Computed values

When SnCdCl6 (No. 148) is calculated with PET-OMat-S (machine-learned potential), the lowest Γ-point phonon frequency excluding acoustic modes (imaginary reported as negative) is 53.53 cm^-1.
We ran HSE06 on Cr4GeC2As (No. 187) and found that its net magnetic moment μ is 1.4 Bohr magnetons per atom.
We ran optPBE-vdW on LiPtZr3Hf3 (No. 146) and found that its electronic DOS in a window of about ±0.2 eV centered on the Fermi energy is 1.414 states/eV per atom.
We ran HSE06 on AgHF2 (P63/mmc) and found that its c13 is 35.05 GPa, its c33 is 60.38 GPa, its c44 is 4.22 GPa, its Poisson's ratio ν_H in the Hill approximation is 0.429 and its isotropic aggregate V_P is 3.292 km/s.
When BaSrPt2Si2 (P-6m2) is calculated with PET-OMAD-S (machine-learned potential), the average volume per atom is 24 Å3/atom.
We ran HSE12s on Hf6C (No. 162) and found that its computed E_gap is 0.0 eV.
When PbMg2Se2Te (P3m1) is calculated with r²SCAN, the average volume per atom is 25 Å3/atom.
When Al4CuScGe2 (No. 166) (shear strain of +3.6% between the [0001] and [11-20] directions) is calculated with HSE06, the computed E_gap is 0.0 eV.